- Cu2CdSnSeS3 (Cm): DFT-r2SCAN volume per atom 22.0 Å³/atom
- MgSiTeO₆ (P3̄1c), (0001)-oriented surface, a half-occupied layer of Mg termination above 3 O, from the bulk band edges: DFT-r2SCAN IP 6.80 eV
- Sr₂NiTeO₆ (Fm3̄m), (100)-oriented surface, a half-occupied layer of Sr₂O₂ termination above NiTeO₄, Sr₂O₂ and NiTeO₄, from the bulk band edges: r²SCAN+U electron affinity 1.63 eV
- marcasite-type iron diselenide, nitrogen-for-selenium substitution: r²SCAN with HSE06 band edges (remark: further charges may be stable) emission bandwidth at 300 K for hole capture by a center of charge -1 0.28 eV
- steedeite (NaMn₂H₂Si₃BO₁₁), (001)-oriented surface, H (out of NaH) termination above O, B, O, HO, O, O, Na (out of NaH), Si, Si and O, from the bulk band edges: r²SCAN+U IP 6.48 eV
- HfZrO₄ (HZO) (Pc), titanium-for-hafnium substitution complexed with a scandium-for-hafnium substitution, ordered arrangement of the alloy atoms: DFT-HSE06 (remark: the host may rearrange around Sc_Hf–Ti_Hf(+2); the host may rearrange around Sc_Hf(+1)) binding energy of the complex (Sc_{Hf}[+1] + Ti_{Hf}[+1] → (Sc_{Hf}-Ti_{Hf})[+2], > 0 is attractive) 0.02 eV
- AlN (aluminum nitride), hydrogen interstitial complexed with a germanium-for-aluminum substitution: DFT-r2SCAN binding energy of the complex (Ge_{Al}[+1] + Hᵢ[+1] → (Ge_{Al}-Hᵢ)[+2], > 0 is attractive) -0.51 eV, binding energy of the complex (Ge_{Al}[+1] + Hᵢ[-1] → (Ge_{Al}-Hᵢ)[0], > 0 is attractive) 0.58 eV, binding energy of the complex (Ge_{Al}[-1] + Hᵢ[-1] → (Ge_{Al}-Hᵢ)[-2], > 0 is attractive) -0.11 eV
- Pt₂Si₃ (P6₃/mmc), (0001)-oriented surface, a half-occupied layer of Si termination above Pt: DFT-r2SCAN shift of the outer Si atoms toward the vacuum, relative to the slab midplane -0.42 Å
- Ba2MgSeO6 (Fm-3m), (111) surface, ending in half a plane of Mg over Ba, from the bulk band edges: DFT-r2SCAN electron affinity 2.41 eV
- δ-hafnium nitride, dilute calcium-for-hafnium substitution: DFT-r2SCAN heat of solution ΔH_sol at the solubility limit 0.18 eV, volume change ΔV 3.4 Å³ per solute atom
- Cs₂MoS₄ (cesium tetrathiomolybdate) (Pnma), (100)-oriented surface, CsS termination above CsS₂: r²SCAN+rVV10 shift of the outer S atoms toward the vacuum, relative to the slab midplane -0.01 Å, shift of the outer Cs atoms toward the vacuum, relative to the slab midplane -0.09 Å
- ScFe4Al8 (I4/mmm), (110) surface, ending in half a plane of Fe over 2 Al: DFT-r2SCAN work function 4.24 eV